DFT results

We ran r2SCAN shifted to the HSE06 gap with spin–orbit coupling on MgCdTeSe (space group R3m) and found that its n∞ is 2.40, its high-frequency dielectric constant is 5.78, its refractive index at 589 nm is 2.61, its optical birefringence (λ → ∞) is 0.001, its double refraction for 589 nm light is 0.021 and its direct absorption onset at α = 1 μm⁻¹ is 1.89 eV.